Computed values

formula, space group, case, theory, remark, result
RuCuO4, -, "(010) surface slab, approximately 9 Å in thickness, {100}-oriented in the parent tetragonal frame, nitrogen in place of the outermost oxygen", LDA, -, workfunction 6.37 eV
ZrTaPtGe2, Cm, -, r2SCAN+SOC, doubtful: it includes the strain energy of another functional's geometry, enthalpy of mixing ΔH_mix from the C2/m end members Zr2PtGe2 and Ta2PtGe2 27.47 meV atom⁻¹
KGeTaS5, P-1, "Mo replacing Ta (Mo_Ta), 1 of 6 replaced", r2SCAN+rVV10, doubtful: it includes the strain energy of another functional's geometry, substitution energy E_sub 2.30 eV
Au5Cu, -, "(100) surface slab, ≈10-Å-thick layer", HSE06, -, theoretical band-gap energy 0.00 eV
TaWS4, Pmmn, "neutral Ta on the W site (Ta_W), 24-atom cell, μ_i = μ_i(pure element)", MACE-MPA-0 (machine-learned potential), doubtful: it includes the strain energy of another functional's geometry, defect formation enthalpy ΔH_f -0.74 eV
Sc2Mn2O7, Fd-3m, -, HISS, -, theoretical widest band gap in the vicinity of the Fermi level 3.469 eV; theoretical energy gap between occupied and unoccupied states 3.469 eV; maximum local spin moment 2.815 μ_B
sanmartinite (zinc tungstate), -, "Ga replacing W (Ga_W), 25% Ga substitution", B1WC, -, theoretical widest band gap in the vicinity of the Fermi level 2.128 eV; theoretical energy gap between occupied and unoccupied states 0.000 eV; net spin magnetic moment per cell 3 μ_B; maximum local spin moment 0.738 μ_B
Sr3CaZn2, -, "(110) surface slab, ca. 8 Å thick, outermost calcium exchanged for yttrium", r²SCAN, -, workfunction 2.76 eV